First-principles data

Task: estimate the learned potential, on a structure that it relaxed and DFT didn't result for a (010) slab of monoclinic KHf20Ta6C24Se4 (space group #10).
Answer: adsorption energy of O by a learned potential, on a structure that it relaxed and DFT didn't -2.18 eV